Calculations on Pd3Au2Sb2 [C2/m, No. 12] with r²SCAN yield an avg. Bader vol. (Pd) of 16.4 Å³, an avg. Bader vol. (Au) of 20.0 Å³ and an avg. Bader vol. (Sb) of 19.2 Å³.
With r²SCAN, we obtain for Zr3PdPtAuZn3 [P-6, No. 174] a gold 5d occupation number per atom of 9.6, a normalized first moment of the occupied Au 5d projected density of states about E_F of -5.33 eV, a zinc 3d occupation number per atom of 9.9 and a normalized first moment of the occupied Zn 3d projected density of states about E_F of -7.36 eV.
With r²SCAN+rVV10, we obtain for Ba2NiBiN [P4/mmm, No. 123] a bismuth 6p occupation number per atom of 4.4, a normalized first moment of the occupied Bi 6p projected density of states about E_F of -1.82 eV, a nitrogen 2p occupation number per atom of 4.4 and a normalized first moment of the occupied N 2p projected density of states about E_F of -3.69 eV.
With r²SCAN+rVV10, we obtain for KPuTe4 [P4/nbm] a centroid of the occupied Te 5s PDOS (E_VBM = 0) of -10.75 eV, a tellurium 5p occupation number per atom of 4.3 and a centroid of the occupied Te 5p PDOS (E_VBM = 0) of -2.31 eV.
With r²SCAN+rVV10, we obtain for C6H16Br6N4O4Re [P-1, No. 2] a stiffness coefficient c45 of 3.3 GPa, a stiffness coefficient c46 of -1.0 GPa and a stiffness coefficient c56 of -1.7 GPa.
Calculations on AgAu6 [P4/mmm, No. 123] with r²SCAN yield a reflectance at 450 nm of 48 %, a reflectance at 550 nm of 61 %, a reflectance at 633 nm of 77 % and a reflectance at 650 nm of 79 %.
Calculations on Hf3Fe2In [P4/mmm, No. 123] with r²SCAN yield an imaginary part of the interband dielectric function at 3 eV of 19 and an imaginary part of the interband dielectric function at 5 eV of 11.
With r²SCAN+rVV10, we obtain for Gd6IrCl11 [C2/m, No. 12] a ΔE_hull of 5 meV/atom, a cohesive energy of 4.98 eV per atom, a calculated density of 5.70 g/cm3 and a heat of formation with spin-orbit effects included of -2.328 eV per atom.
Calculations on Al2TiCl8 [C2/c, No. 15] with r²SCAN+U+rVV10 yield a maximum integrated spin magnetization within an atomic sphere of 1.58 μ_B.
Calculations on ordered Hg0.5Cd0.5Se [R3m, No. 160] with HSE06 + SOC yield a m_e* (lightest direction) of 0.051 m_0, an electron effective mass along the heaviest direction of 0.058 m_0, an electron effective mass for density of states calculations of 0.047 m_0, a CB effective density of states at 300 K of 2.6e+17 per cm³, a hole eff. mass of 0.66 m_0 and a hole effective mass along the lightest direction of 0.58 m_0.
Calculations on La2RuZnC [P4/mmm, No. 123] with r²SCAN yield an electric field gradient V_zz at C of -3.65 ×10²¹ V/m² and a η of the EFG at C of 0.00.
Calculations on Ti3B4 [Immm, No. 71] with r²SCAN yield an unscreened intraband plasma energy of 4.09 eV, a lowest unscreened intraband plasma energy over electric-field directions of 3.28 eV, a first (lowest) plasmon energy of 7.86 eV, a percentage of solar radiation absorbed by an opaque slab of 48 %, a T_lum (film thickness 10 nm) of 25 % and a spectral width of the indefinite-permittivity range of 0.00 eV.
With HSE06, we obtain for ZrFeIrIn [F-43m, No. 216] a calculated bandgap of 0.0 eV.
With r²SCAN, we obtain for CaCeCu2Ge2 [P-3m1, No. 164] an average Bader charge of Ca of 1.42 e, an average Bader charge of Ce of 1.51 e, an average Bader charge of Cu of -0.40 e and an average Bader charge of Ge of -1.06 e.
With r²SCAN, we obtain for FeCo15Ni4 [P4/mmm, No. 123] an avg. Bader vol. (Fe) of 10.6 Å³, an avg. Bader vol. (Co) of 10.7 Å³ and an avg. Bader vol. (Ni) of 11.0 Å³.
Calculations on CaPd5Ge2 [Immm] with r²SCAN yield a magnitude of the Ge quadrupole coupling constant of 41.6 MHz and a highest pure quadrupole resonance frequency of germanium of 6.92 MHz.
With r²SCAN, we obtain for La4Ag3Ga [P4/mmm, No. 123] a ρλ along the worst axis of 33.4 ×10⁻¹⁶ Ω m² and a current spin polarisation P of -12 %.
With HSE06, we obtain for AgPdBr4 [C2/c, No. 15] a calculated lowest direct bandgap of 1.11 eV.
With r²SCAN, we obtain for wolframite-type GaNbO4 a magnitude of the Nb quadrupole coupling constant of 74.5 MHz and a highest pure quadrupole resonance frequency of niobium of 12.4 MHz.
Calculations on LaPd4Sb2 [P4_2/mnm, No. 136] with r²SCAN yield an antimony 5s occupation number per atom of 1.5, a normalized first moment of the occupied Sb 5s projected density of states about E_F of -10.04 eV, an antimony 5p occupation number per atom of 3.4 and a normalized first moment of the occupied Sb 5p projected density of states about E_F of -3.57 eV.
With r²SCAN+rVV10, we obtain for La3TeS2 [P-3m1, No. 164] a N(E_F) with SOC of 0.54 per eV per atom.
Calculations on La2Fe2C3 [C2/m, No. 12] with r²SCAN yield a formation enthalpy of -0.1 eV per atom.
Calculations on C14 WBe2 [P6_3/mmc, No. 194] with r²SCAN yield a modulus of rigidity (G) of 185 GPa, a tensile modulus of 437 GPa, a Poisson's ratio of 0.18, a calculated density of 10.8 g/cm3, a B of 228 GPa and a universal elastic anisotropy index of 0.00. When it is measured, the density is 10.744 g/cm³ (X-ray density).
Calculations on Sr12Ga6Sn [Im-3, No. 204] with r²SCAN yield a net spin moment μ_S from a spin-orbit calculation of 5.57 μB per formula unit.